formula  symmetry  method  computed VBM–CBM gap [eV]  expt.
GeSi  P2₁, no. 4  HSE  0.99  Si0.5Ge0.5 (alloy, amorphous): optical gap 1.43 eV (film, hydrogenated a-Si,Ge:H, about 50 at.% Ge, magnetron sputtered, Tauc plot)
LiCuSb₂Te₄  R3m, no. 160  HSE  0.88  -
Bi2Ti4O11  C2/c  DD-r2SCANH with spin-orbit coupling  3.88  optical gap 3.24 eV (monoclinic, powder, UV-Vis diffuse reflectance)
chalcopyrite ZnSnN₂  I4̄2d, no. 122  HSE  1.19  -